At the MACE-MPA-0 (machine-learned potential) level, ordered CoNiGe0.5Si1.5 (space group Amm2, no. 38) (remark: doubtful: it relaxed to a cell whose proportions differ from the given one's by over 8%) shows an E_mix (ref. Ni4GeSi3 and Co4GeSi3, both Amm2) of -14.49 meV atom⁻¹.
According to MACE-MPA-0 (machine-learned potential), Co3GeNiSi3 (space group Amm2, no. 38) (remark: doubtful: the cell and its end members may not have kept one structure) has an E_mix (ref. Ni4GeSi3 and Co4GeSi3, both Amm2) of -11.85 meV atom⁻¹.